DFT results

ionizing collision of an electron with a free LaI$_{2}$ molecule producing LaI + I⁺ + 2e by r2SCAN-D4//ωB97X-D3(BJ) (remark: not checked against measurements; includes a large, rough spin-orbit shift; a ground state's spin is unsure) -> thermodynamic energy threshold E$_{thr}$ at 0 K 14.17 eV
amorphous SiO$_{2}$ surface bearing 4.1 OH groups per nm², reaction [C2H3O2]* + Ru(tmm)(CO)3 → [C2H3O2]Ru(tmm)(CO)2* + CO (Ru(tmm)(CO)3 = tricarbonyl(trimethylenemethane)ruthenium) at a full inhibitor layer of acetic acid (bound by AcOH + OH* → C2H3O2* + H2O; 3.4 per nm²), 1.45 nm² slab cell, gas phase at 10 Pa by transition-state theory on HSE06-D3(BJ)//r2SCAN+rVV10 (remark: not checked against measurements; an unconfirmed saddle; one patch of a glass that a learned potential made; the slab has a lower form; with estimated vibrations) -> Arrhenius activation energy for reaction from the adsorbed state (250 °C) 1.83 eV, decadic logarithm of the rate coefficient in s⁻¹ for reaction out of the adsorbed state at 250 °C -5.7, base-10 logarithm of the reverse rate coefficient in s⁻¹ at 250 °C 7.4, log10 of the probability of reaction per gas-surface collision at 250 °C -18.1
reaction HBr* + O* → OH* + Br* on Si-terminated hexagonal MoSi2(10-11) by harmonic transition-state theory on RPBE//rev-vdW-DF2 (remark: the surface itself rearranges) -> log₁₀(k_−1/s⁻¹), reverse step, per site with θ = 1 for each reacting adsorbate, T = 300 °C 4.1
TaNiB (Cmcm, #63), at the r2SCAN equilibrium geometry, lattice constants ordered c < a < b by LAK + Boltzmann transport with a constant mean free path (remark: the same calculation in r2SCAN missed its lab check; a component's sign depends on the scattering that is assumed; so anisotropic that a polycrystal's value can lie far from the mean) -> ordinary R$_{H}$ at 295 K (H ∥ a, low-field limit, negative if electron-like) 2.26 ×10⁻¹⁰ m³/C, weak-field ordinary Hall coefficient at 295 K with the magnetic field along the b axis 4.08 ×10⁻¹⁰ m³/C, ordinary weak-field Hall coefficient at 295 K with the field along the c axis (negative for electron-like carriers) -0.471 ×10⁻¹⁰ m³/C, directionally averaged low-field Hall coefficient R$_{0}$ at T = 295 K 1.96 ×10⁻¹⁰ m³/C
InGaZnO$_{4}$ in the amorphous state, O atom (bonded to 2 In and 1 Ga; 3.85 Å from the defect) at an O vacancy (charge +2; the missing O was bonded to 3 In and 1 Ga; nearest metals In at 2.1 Å, Ga at 2.3 Å, In at 2.5 Å, In at 3.0 Å and Ga at 3.3 Å) by r2SCAN (remark: such values missed their lab check; a learned potential made the glass; includes a lasting rearrangement of the glass) -> ¹⁷O QCC (C_Q) 3.98 MHz, EFG asymmetry parameter η 0.32
a 3-atom Ta cluster on a free monolayer of MoS2, with one top S in 16 missing, unreacted with the surface by r2SCAN+rVV10 (remark: this method missed its lab check; rests on an intact structure that is metastable against reacting with the surface; the flat form isn't level) -> energy of the heaped or upright form less the flat-lying form 1.01 eV
perovskite CdTiO3, stress-free, space group Pna21, pseudocubic axes a ≤ b ≤ c by LDA (remark: this method missed its lab check) -> a-axis lattice constant 3.746 Å, unit-cell dimension b 3.746 Å, lattice constant c 3.776 Å, volume per formula unit 52.98 Å^3
ZnO:Ti (P6_3mc, N_Ti = 8.8×10²⁰ cm⁻³, substitutional on 2.08% of the Zn sublattice), periodically repeated neutral dopants, lattice constants fixed at the undoped r2SCAN values, no SOC by TASK on r2SCAN geometries (remark: not checked against measurements) -> mean energy of the second-lowest majority-spin Ti d level in the conduction band (above the valence band edge) 4.77 eV, bottom of the second-lowest majority-spin Ti d level in the conduction band (above the valence band edge) 4.41 eV, top of the second-lowest majority-spin Ti d level in the conduction band (above the valence band edge) 5.32 eV, filling of the second-lowest majority-spin Ti d level in the conduction band 0.0 %, share on Ti of the second-lowest majority-spin Ti d level in the conduction band 53 %
neutral Ti atom interacting with a neutral Te atom in vacuum, lowest state found, E(AB) − E(A) − E(B) by scalar-relativistic r2SCAN (remark: not checked against measurements) -> potential energy of interaction with the atoms 0.25 Å apart 11593.6 eV, potential energy of interaction with the atoms 0.3 Å apart 7467.8 eV, potential energy of interaction with the atoms 0.35 Å apart 5039.5 eV, potential energy of interaction with the atoms 0.4 Å apart 3537.7 eV, potential energy of interaction with the atoms 0.45 Å apart 2571.4 eV, potential energy of interaction with the atoms 0.5 Å apart 1911.6 eV
amorphous HfO2 with 6.7 OH per nm², reaction O-H* + Hf(MeCp)2Me2 → O-Hf(MeCp)Me2* + MeCpH (Hf(MeCp)2Me2 = dimethylbis(methylcyclopentadienyl)hafnium) at a full inhibitor layer of bis(dimethylamino)dimethylsilane (bound by SiMe2(NMe2)2 + H* → SiC4H12N* + C2H7N; 1.7 per nm²), 1.19 nm² cell, gas at 10 Pa by transition-state theory on r2SCAN+rVV10 (remark: not checked against measurements; a higher saddle may lie on the way; a surface atom is drawn up, over an unknown barrier; an unconfirmed saddle; crowded by its periodic images; one patch of a glass that a learned potential made; with estimated vibrations) -> log₁₀ of the Arrhenius prefactor for the surface reaction starting from the adsorbed state, in s⁻¹, at 250 °C 11.9, decadic logarithm of the rate coefficient in s⁻¹ for reaction out of the adsorbed state at 250 °C -19.3
decomposition of surface-bound SiClN(CH$_{3}$)$_{2}$ to surface-bound N(CH$_{3}$)$_{2}$ and SiCl on silicon-terminated C54-TiSi$_{2}$(111) by rev-vdW-DF2 (remark: this method missed its lab check) -> forward barrier E$_{a}$,fwd, referenced to the adsorbed reactant 0.54 eV
metallic rhodium (Fm-3m, #225), brittle cleavage along a (111) sheet of Al solutes occupying Rh lattice sites, 4.0 Al atoms/nm² (1 per 4 primitive surface cells), charge-neutral supercell, cleaved between atomic layers 2.19 Å apart by r2SCAN -> traction at a rigid opening displacement of 0.25 Å 28.9 GPa, traction at a rigid opening displacement of 0.45 Å 34.3 GPa, traction at a rigid opening displacement of 0.65 Å 32.4 GPa, traction at a rigid opening displacement of 0.9 Å 26.5 GPa, traction at a rigid opening displacement of 1.4 Å 14.8 GPa, traction at a rigid opening displacement of 2.2 Å 4.86 GPa